Computed values

compound	symmetry	system	method	remark	result
boron–iodine neutral-atom pair in isolation	-	lowest electronic state found, spin-unrestricted	scalar-relativistic r2SCAN	the basis may hold a barely bound electron too tightly	net number of unpaired electrons at 0.15 Å 2
silyl-transfer reaction RhCl(CO)2 + SiH2Cl2 → Rh(SiHCl2)(CO)2 + HCl in the gas phase	-	-	PW6B95-D3(BJ)//ωB97X-D3(BJ)	not checked against measurements	enthalpy of reaction at 298 K 6.8 kJ mol⁻¹
O(2×1)/Mo(110) with threefold-hollow adsorption at θ_O = 0.5	-	C atom (bonded to 2 H, C and I) of intact adsorbed EtI, coverage 0.89 per nm²	r2SCAN ΔSCF on r2SCAN+rVV10 geometries	its lab check passed, but had no case like this	C 1s binding energy (referenced to the Fermi level, calibrated to one measured line) 284.63 eV
single W adatom on 4H-SiC(0001), with one H on each top Si atom	-	including any reaction with the surface	DFT (PBEsol)	the same calculation in r2SCAN+rVV10 missed its lab check; it reacts with the surface, and a lower structure may well be missing	adsorption energy relative to the isolated gas-phase atom (positive = exothermic) 3.91 eV
clean TiN(100) surface	-	reaction [C2F3O2]* + MoO2Cl2 → Cl* + [C2F3O2]MoO2Cl* at a full inhibitor layer of CF3COOH (bound by CF3COOH → C2O2F3* + ½ H2; 5.6 per nm²), less one molecule per cell,, 1.78 nm² cell	r2SCAN+rVV10	not checked against measurements; an unconfirmed saddle	ΔE_TS (vs. separated reactants) 1.19 eV; activation barrier from the adsorbed state 3.28 eV
antipolar Pbca Hf0.5Zr0.5O2 co-doped with 6.25% Y and 6.25% Sc on the cation sublattice and charge-compensated by 3.12% vacancies on the O sublattice	-	stress-free, one quasi-random Hf14Zr14Y2Sc2O62 cell	r2SCAN+rVV10	-	average Bader charge of Y 2.25 e; average Bader charge of Hf 2.72 e; average Bader charge of Zr 2.68 e; average Bader charge of Sc 2.12 e; average Bader charge of O -1.36 e
H3PO4-assisted Si-N hydrolysis step in aqueous etching of SiCN (modeled by the Si(NH2)3-NHCH3 cluster)	-	3 further explicit waters, etchant at 1 mol/L, associative path	ωB97M-V/C-PCM//B3LYP-D4	this method missed its lab check	relative Gibbs energy of the post-reaction complex (25 °C, separated reactants as zero) -115.8 kJ mol⁻¹
amorphous HfO2 surface with OH at an areal density of 6.7 nm⁻²	-	surface Hf atom (bonded to 6 O, and to Cl of the adsorbate; 3.3 Å below the adsorbate-free surface's top heavy atom) beside intact adsorbed BCl3, coverage 0.84 per nm²	r2SCAN+rVV10	one small patch, and a learned potential made the glass; a bond of the surface opens	shortest Hf-O bond distance 1.99 angstrom; max. Hf-O bond distance 2.35 angstrom; length of the Hf-Cl bond to the adsorbed species 2.83 angstrom
gas-phase dissociative electron attachment e⁻ + Hthd → (CH3)2CC(OH)CHC(O)C(CH3)3 + CH3⁻	-	parent molecule: 2,2,6,6-tetramethyl-3,5-heptanedione (enol)	PBE0-D3(BJ)//ωB97X-D3(BJ)	not checked against measurements	thermochemical reaction threshold ΔE(0 K) 3.04 eV
nickel interstitial in amorphous SiO2	-	charge 0, mean over cells	r2SCAN meta-GGA	not checked against measurements; a learned potential made the glass	barrier for 10 Å migration out of its deepest site 1.31 eV
Re	P63/mmc, No. 194	diffusion of interstitial H, no tunneling, in the fastest direction, along [001], under 1 bar of H2, as if the solution stayed dilute and no compound formed	RPBE + harmonic transition-state theory on rescaled r2SCAN geometries and vibrations	the same calculation in r2SCAN missed its lab check on activation energies	log10 P (permeability in atoms/m/s, T = 100 °C) 8.2; log10 P (permeability in atoms/m/s, T = 400 °C) 13.1; log10 P (permeability in atoms/m/s, T = 800 °C) 15.4
wurtzite Al0.67Sc0.33N with Ga on 16.7% of the cation sites	-	(0001) film at +2% biaxial strain, one quasi-random Al24Sc16Ga8N48 cell, uniform polarization reversal through the layered hexagonal structure	r2SCAN meta-GGA	the same calculation in r2SCAN+rVV10 missed its lab check; real films switch at far lower fields	ideal coercive field from the steepest point of the switching energy profile, forward 17.2 MV/cm; E_c,int from the path's maximum slope, backward direction 17.1 MV/cm
Ni(cyclo[CCHCHCHCH])(CH2CHCH2) adsorbed on Al/Ni-terminated NiAl(110) precovered with 12.8 Al per nm²	-	0.94 nm² cell	optB88-vdW//rev-vdW-DF2	the same calculation in rev-vdW-DF2 missed its lab check on clean surfaces; the surface itself rearranges; an adsorbed state may be short-lived	formation energy (reference species: Ni(s), CH4(g), H2(g)) 7.80 eV; shift in adsorption energy vs. the clean surface (positive if weaker) -0.91 eV
Pb-doped polar orthorhombic Hf0.5Zr0.5O2 (Pca2₁) with Pb on 9.38% of cation sites and charge-compensating vacancies on 4.69% of O sites	-	stress-free, one quasi-random Zr15Hf14Pb3O61 cell, single domain, axis 1 the long one and 3 along the polarization as counted from fluorite	HSE06 hybrid DFT	not checked against measurements	e33 piezoelectric coefficient -1.67 C m⁻²; e31 piezoelectric coefficient -1.88 C m⁻²; e32 piezoelectric coefficient -2.48 C m⁻²; e15 piezoelectric coefficient -0.48 C m⁻²; e24 piezoelectric coefficient 0.45 C m⁻²
Mg-doped polar orthorhombic Hf0.5Zr0.5O2 (Pca2₁) with Mg on 3.12% of cation sites and charge-compensating vacancies on 1.56% of O sites	-	clamped to the polar phase's (111) plane at -2% biaxial strain, in its own lowest orientation, one quasi-random Zr16Hf15MgO63 cell	HSE06 on r2SCAN+rVV10 geometries	not checked against measurements	ΔE vs. polar Pca21 film 0.0 meV per formula unit
CO adsorbed on Mo/Si-terminated tetragonal MoSi2(110)	-	-	rev-vdW-DF2	this method missed its lab check on binding energies	ΔG_ads (harmonic approximation, 200 °C, 10 Pa) -0.89 eV; ΔG_ads (harmonic approximation, 300 °C, 10 Pa) -0.66 eV; ΔG_ads (harmonic approximation, 400 °C, 10 Pa) -0.44 eV
gaseous HfCp2H⁻	-	triplet, anion of: bis(cyclopentadienyl)hydridohafnium	ωB97X-D3(BJ)	a ground state's spin is unsure; more diffuse functions might bind the anion more	ZPE 4.664 eV
one Ne atom on defective freestanding ML 1H-MoS2 (single S vacancy in the top plane)	-	-	r2SCAN+rVV10	-	zero-point vibrational energy (ZPVE) correction at the penetration transition state, referenced to the free gas 0.062 eV
F_S + V_S pair on opposite faces of a free-standing 2H-MoS2 monolayer	-	-	dielectric-dependent range-separated hybrid r2SCAN	-	stable charge state at midgap Fermi level 0.00 e; maximum stable defect charge q_max 1 e; lowest stable charge state -1 e
amorphous In-Ga-Zn oxide (In:Ga:Zn = 1:3:2)	-	O atom (neighbours Ga at 1.84 Å (which has 4 O), In at 2.12 Å (5 O), In at 2.30 Å (5 O); 2.86 Å from the defect) at an O vacancy (charge +1; the missing O was bonded to 2 In, 1 Ga and 1 Zn; nearest metals In at 1.7 Å, Ga at 1.8 Å, Zn at 2.6 Å, In at 2.6 Å and Ga at 3.7 Å)	r2SCAN meta-GGA	a learned potential made the glass; this form is never the stable one in HSE06	l = 0 component of the spin population in the atom's PAW augmentation sphere 0.004 electrons; p-orbital spin population in the atom's PAW sphere 0.056 electrons
gas-phase dissociation CF3OCF=CF2 → CF2CFO + CF3	-	parent molecule: perfluoro(methyl vinyl ether)	CCSD(T)//ωB97X-D3(BJ)	not checked against measurements	D_0 2.47 eV
surface reaction CH2C(O)CHCHCHCH_ads → CH2C(O)CHCCHCH_ads + H_ads on single-crystal Rh(111)	-	-	RPBE//rev-vdW-DF2	not checked against measurements	energy change of the surface reaction, each species adsorbed on its own 0.01 eV
CsCl-type RuSi(110) slab with Ru/Si termination and a CN adsorbate layer	-	0.97 nm² cell	r2SCAN+rVV10//rev-vdW-DF2	not checked against measurements; the surface itself rearranges; at best metastable in rev-vdW-DF2	average formation energy ΔE_form per adsorbed species at 12.3 adsorbates/nm², with gaseous CH4, NH3 and H2 as references 3.67 eV
AlN with an amorphous structure	-	one Ne atom, at one cell's bottleneck, in a ring of 4 Al and 4 N atoms, centred 1.66 Å from the nearest atom of the undisturbed glass, closest contact Ne to Al 2.02 Å	PBE0-D3(BJ) on r2SCAN+rVV10 geometries	not checked against measurements; a learned potential made the glass; bonds of the glass change	activation energy for permeation, from the gas phase to the top of the easiest path through the glass 4.19 eV; percolation barrier for diffusion through the glass, measured from the deepest site 3.47 eV
Si(111), with one H on each top Si atom	-	etch step (*Si)GeH2(OH) + H2O(g) → *SiH + GeH2(OH)2(g) (H2O breaking the last Ge-Si back bond), 1.15 nm² cell	HSE06-D3(BJ)//r2SCAN+rVV10	r2SCAN+rVV10 missed its lab check on barriers; the reference surface relaxed to a lower form	activation energy from the adsorbed state 1.79 eV; transition state energy E_TS referenced to the free reactants 1.45 eV; reverse barrier from the adsorbed products 1.36 eV
a shorted capacitor of wurtzite Al0.67Sc0.33N (0001) between Al(111) electrodes	-	8 cation planes thick, ordered alloy with zigzag chains of the rarer cation, fcc Al strained to fit the film, abrupt single-domain model	r2SCAN+rVV10	this method missed its lab check; an electrode reconstructed; includes any change in the interface's bonding	change in electron barrier height on polarisation reversal (pointing away from the electrode minus towards it) -0.16 eV; change in electron barrier height on polarisation reversal (away from the electrode minus towards it, rescaled to a thick film) -0.16 eV; effective screening length -0.007 angstrom
glassy InGaZnO4	-	Ga atom (bonded to 4 O; 2.84 Å from the defect) at an O vacancy (charge 0; the missing O was bonded to 2 Ga and 1 Zn; nearest metals Ga at 1.1 Å, Zn at 2.1 Å, Ga at 2.8 Å, Ga at 3.0 Å and Ga at 3.2 Å)	HSE06 on r2SCAN geometries	such values missed their lab check; a learned potential made the glass	C_Q(⁷¹Ga) 30.4 MHz
β-Si3N4 (0001) facet functionalized with NH2 at 6.0/nm² and NH at 6.0/nm²	-	N atom (in C7H14HfN3; bonded to 2 H, N and Hf; donating an H bond to N) of the adsorbed product of the step N-Hf(C5H5)(NMe2)2* + N2H4 → N-Hf(C5H5)(NMe2)(NHNH2)* + HNMe2 (earlier: HfCp(NMe2)3 binds at N-H and loses NMe2 as HNMe2), coverage 0.67 per nm²	HSE06 ΔSCF on r2SCAN+rVV10 geometries	its lab check passed, but had no case like this; the product may have lower forms	N 1s XPS binding energy referred to the vacuum level of the surface before adsorption and calibrated to a single measured peak 404.69 eV; N 1s binding energy shift relative to the substrate peak 4.25 eV
gas-phase ion-pair formation e⁻ + C7F8 → C7F7⁺ (SMILES F[C](F)c1c(F)c(F)c(F)c(F)c1F) + F⁻ + e⁻	-	parent molecule: octafluorotoluene	r2SCAN-D4//ωB97X-D3(BJ)	not checked against measurements	thermochemical reaction threshold ΔE(0 K) 9.00 eV
Ga-substituted Al0.75Sc0.25N in the zinc blende structure, with a Ga cation site fraction of 33.3%	-	stress-free, one quasi-random Al20Ga16Sc12N48 cell	HSE06 on r2SCAN+rVV10 geometries	this method missed its lab check	calculated band gap (counting any defect levels) 4.20 eV
gaseous PMe2(OtBu)	-	name: (tert-butoxy)dimethylphosphine	binary-encounter-Bethe (BEB) theory on Hartree-Fock orbitals with an ωB97M-V threshold	not checked against measurements	peak total electron-impact ionisation cross-section 21.0 Å²; electron energy at the ionization cross section maximum 76 eV
Mg-doped wurtzite ZnO with Mg on 50% of cation sites, filling adjacent (0001) planes one after another	-	stress-free, Zn24Mg24O48 cell, uniform polarization reversal through the layered hexagonal structure	HSE06 on r2SCAN+rVV10 geometries	-	calculated band gap (at the transition state) 3.59 eV